Computed values

rhombohedral SrMgSe2 [R-3m, #166], -0.75% biaxial strain parallel to (0001) by PBEsol+D3 => volume 24.2 Å³/atom
trigonal ordered Ge0.25Si0.75C [P3m1, #156], -1.5% equibiaxial strain in (0001), other strain components zero by GW (G0W0@PBEsol) => calculated band gap 2.68 eV
monoclinic ordered Sn0.75Ge0.25O [Cm, #8] by r2SCAN meta-GGA => mean electron effective mass 0.34 m_e
tetragonal Cu3Ag3Sn2 [P4mm, #99], -3% biaxial strain parallel to (001) by r2SCAN meta-GGA => lattice constant a 3.193 Å, lattice constant c 13.02 Å, density 9.403 g/cm³, mean distance to the nearest neighbour 2.721 Å, shortest distance from Sn to its first shell of neighbours 2.788 Å, longest distance from Sn to its first shell of neighbours 3.806 Å